[DFT-r2SCAN] α-quartz GeO2, W dopant on a Ge site, substitution level 1/9: M_tot per cell = 2 μ_B, largest atomic spin magnetic moment = 0.909 μ_B
[MGGAC] RaIn2P2 [P63/mmc, #194], Pb dopant on an In site, substitution level 1/12 (remark: doubtful): M_tot per cell = 0.333 μ_B, largest atomic spin magnetic moment = 0.061 μ_B
[PBEsol+U] Bi2Al4O9 [Pbam, #55], Ti dopant on a Bi site, substitution level 1/4: M_tot per cell = 1 μ_B, largest atomic spin magnetic moment = 0.873 μ_B
[DFT-r2SCAN] alpha-cristobalite BeF2, neutral F vacancy defect, 48-atom supercell: M_tot per cell = 1 μ_B, largest atomic spin magnetic moment = 0.067 μ_B
[DFT (LDA)] Sn2Ge9Si [P3m1], Ga substituting for Sn (site 1 of 2), 1 in 8 (remark: doubtful): M_tot per cell = 0.000 μ_B, largest atomic spin magnetic moment = 0.000 μ_B
[SOGGA11] Ti3TaCo8 [P-4m2, #115], Fe dopant on a Co site (site 1 of 2), 6.25% Fe-doped (remark: doubtful): M_tot per cell = 0.786 μ_B
[DFT-r2SCAN] ordered Rb0.5K0.5FeSe2 [C2, #5], Sb dopant on a Se site (5-fold site), substitution level 1/16: M_tot per cell = 1 μ_B, largest atomic spin magnetic moment = 3.426 μ_B
[MS-B86bl] M-type LuTaO4 [C2/c], Cr substituting for Lu, 1 in 4: M_tot per cell = 3 μ_B, largest atomic spin magnetic moment = 2.866 μ_B
[DFT-PBEsol] H6Cu3NiO6Cl2 [R-3m], neutral H interstitial, 36-atom cell (remark: doubtful: the cells may be in different spin or electronic states, so their differences needn't come from the stated change): M_tot per cell = 6.207 μ_B
[MGGAC] ordered Sr0.5Ca0.5TiN2 [P4mm, #99], neutral Ti vacancy defect (site 1 of 2), 32-atom supercell (remark: doubtful): M_tot per cell = 3.958 μ_B
[LAK] LuBiO4 [C2/c, #15], N dopant on an O site (3-fold site), substitution level 1/16: M_tot per cell = 1 μ_B, largest atomic spin magnetic moment = 0.635 μ_B
[MS-B86bl] BaSnF6 [Fm-3m, #225], neutral Ba vacancy defect, 32-atom supercell: M_tot per cell = 2 μ_B, largest atomic spin magnetic moment = 0.226 μ_B
[DFT-r2SCAN] Mg2Sc3GaO8 [Cm, #8], neutral Sc vacancy defect (site 3 of 3), 28-atom supercell: M_tot per cell = 3 μ_B, largest atomic spin magnetic moment = 0.670 μ_B
[BLYP+U] UBi2O6 [P-3m1, #164], Pb dopant on a Bi site, substitution level 1/8: M_tot per cell = 0.965 μ_B, largest atomic spin magnetic moment = 0.120 μ_B
[r2SCAN+D3(BJ)] PbZnS2 [P3m1, #156], P dopant on a S site (site 4 of 4), substitution level 1/16 (remark: doubtful): M_tot per cell = 0.222 μ_B, largest atomic spin magnetic moment = 0.029 μ_B
[DFT-PBEsol] Bi4Si3O12 [I-43d, #220], Cu dopant on a Si site, substitution level 1/6: M_tot per cell = 0.999 μ_B, largest atomic spin magnetic moment = 0.129 μ_B